1. tetragonal MgTi2Mo intermetallic in P4/mmm: optPBE-vdW elastic tensor component C13 63.48 GPa, elastic tensor component C33 93.28 GPa, elastic tensor component C44 17.60 GPa, Poisson's ratio νH in the Hill approximation 0.353, polycrystalline longitudinal sound velocity 5.111 km/s, vt (polycrystal) 2.434 km/s
2. K2WO3S in P-1, Nb substituting for W, 1 in 4: r²SCAN+rVV10 total magnetic moment per cell 1 Bohr magnetons, largest single-site spin moment (m_max) 0.452 Bohr magnetons
3. hexagonal Ti2GaN (titanium gallium nitride) in P6_3/mmc, Al_Ga center, substituted fraction x = 1/8: DFT (LDA) density of states N(E) averaged over approximately EF ± 0.4 eV 0.436 states/eV per atom
4. rhombohedral Cd3Zn4Te7 (cadmium zinc telluride) in R3m: SevenNet-l3i5 (machine-learned potential) arithmetic mean of the Voigt and Reuss shear moduli 15.52 GPa, E_Hill 41.05 GPa, elastic tensor component C11 62.95 GPa, elastic tensor component C12 27.73 GPa, elastic tensor component C13 23.53 GPa, elastic tensor component C33 71.97 GPa
5. tetragonal Zr2Pt9Sn intermetallic in P4/mmm, Co_Pt center (site 2 of 4), substituted fraction x = 1/18: BEEF-vdW density of states N(E) averaged over approximately EF ± 0.4 eV 0.334 states/eV per atom, spin polarization near EF -29.28 %, total magnetic moment per cell 1.006 Bohr magnetons, largest single-site spin moment (m_max) 1.057 Bohr magnetons
6. β-cobalt aluminide, Cd_Al center, substituted fraction x = 1/16: DFT-HSE06 density of states N(E) averaged over approximately EF ± 0.4 eV 0.161 states/eV per atom
7. monoclinic CoAg3TiAl3 intermetallic in P2: MACE-MPA-0 (machine-learned potential) bulk modulus B 109 GPa
8. monoclinic W3MoO8 (tungsten molybdenum oxide) in Cm, neutral Vac_W center (site 3 of 3), 36-atom supercell, referenced to the pure elements: MS-PBEl (remark: doubtful: it includes the strain energy of another functional's geometry) formation energy -0.20 eV